Task: estimate the r2SCANh result for Y7InCr8Te8O48 (P-1).
Answer: volume 12.1 Å3/atom